DFT results

compound, case, method, remark, result
freestanding (010)-oriented monoclinic Hf0.5Zr0.5O2 (P21/c) thin film with a thickness of 5 cation layers, "alternating Hf/Zr atomic layers, clean surfaces", one-shot HSE06 on r²SCAN+rVV10 orbitals and geometries, not checked against measurements; the k-mesh can miss a band edge, Eea relative to the bulk conduction-band edge (mean of both sides) 3.42 eV
freestanding (100)-oriented tetragonal ZrO2 (P42/nmc) thin film with a thickness of 8 cation layers, "clean (2×1) slab, indexed to a 3.6 Å × 3.6 Å × 5.2 Å cell", r²SCAN+rVV10, not checked against measurements; it may have no barrier to the lower form; only metastable; the k-mesh can miss a band edge, "EA (bulk band edge, higher-vacuum-level surface) 3.77 eV; EA (bulk band edge, lower-vacuum-level surface) 2.43 eV"
freestanding (011)-oriented monoclinic HfO2 (P21/c) thin film with a thickness of 8 cation layers, "2 N substituted for 3 O, 1× per 37 Å² surface cell on each side", r²SCAN+rVV10, not checked against measurements; the k-mesh can miss a band edge, mean electron affinity of the two faces 1.54 eV
"a free-standing (100) film of 6 cation layers cut from cubic (fluorite, Fm-3m) CeO2", "in-plane lattice relaxed, with areas as cut, bare", one-shot HSE06 on r²SCAN+rVV10 orbitals and geometries, not checked against measurements; one-shot gaps come out too wide in this compound; the k-mesh can miss a band edge, mean electron affinity of the two faces 3.82 eV; calculated energy band gap (counting any surface states) 4.24 eV
a free-standing (100) film of 8 cation layers cut from anatase (I41/amd) TiO2, "2×1 cell, with 2 × (3 O replaced by 2 N) on each face per 72 Å² cell", one-shot HSE06 on r²SCAN+rVV10 orbitals and geometries, not checked against measurements; one-shot gaps come out too wide in this compound; the k-mesh can miss a band edge, Eea relative to the bulk conduction-band edge (mean of both sides) 3.40 eV